* TiNbRu2 [Fm-3m], (331) surface: r2SCAN+rVV10 work function 4.12 eV
* HfZrIr [Pnma], (010) surface: r2SCAN meta-GGA work function 3.99 eV
* Sc₂SiSe [I4₁/amd], (001) surface: r2SCAN+rVV10 work function 4.20 eV
* HfZrO [P2₁/c], (011) surface: r2SCAN meta-GGA work function 2.75 eV
* Rh2NbGa [I4/mmm], (101) surface: r2SCAN meta-GGA work function 4.65 eV
* OsPdAl₂ [P4/mmm], (110) surface: r2SCAN meta-GGA work function 4.93 eV
* Hf₄NiGa [P4/mcc], (100) surface, non-spin-polarized: DFT (PBEsol) work function 4.21 eV
* Zr₅Al₃ [I4/mcm], (411) surface: r2SCAN meta-GGA work function 3.83 eV; vs observed: Zr5Al3 (phase not stated): work function 3 eV (1550 K, approximate)
* FeB-type MnB [Pnma], (210) surface: r2SCAN meta-GGA work function 4.89 eV
* L12 MgAg₃, (110) surface: r2SCAN meta-GGA work function 4.08 eV
* YWN₂ [Pnma], (011) surface: r2SCAN meta-GGA work function 2.29 eV
* Zr₅Sn₃ [P6₃/mcm], (0001) surface: DFT-LDA work function 3.61 eV
* SrIn₂As₂ [P6₃/mmc], (101̄0) surface: r2SCAN meta-GGA work function 3.35 eV
* Hf₂V₃Co [R3̄m], (213̄1) surface, non-spin-polarized: r2SCAN meta-GGA work function 3.55 eV
* Hf5Sn2 [R-3m], (01-18) surface: r2SCAN meta-GGA work function 3.72 eV
* HfMoTc [Cmcm], (010) surface: r2SCAN meta-GGA work function 4.44 eV
* Sc3AgN [Pm-3m], (110) surface: r2SCAN meta-GGA work function 2.83 eV
* TaMoN [P4/nmm], (001) surface: DFT (PBEsol) work function 2.74 eV
* ErPt₂Si [Pnma], (101) surface: r2SCAN meta-GGA work function 3.22 eV
* Pb₄P₃ [R3̄m], (0001) surface: r2SCAN+rVV10 work function 4.23 eV
* Zr₂NiAl₃ [R3̄m], (011̄5) surface: r2SCAN+rVV10 work function 4.00 eV
* HoCoC [P4₂/mmc], (102) surface: r2SCAN meta-GGA work function 3.60 eV
* GdPt [Pnma], (101) surface: r2SCAN+rVV10 work function 2.74 eV
* Dy₃Se₂ [R3̄m], (011̄5) surface: r2SCAN+rVV10 work function 3.07 eV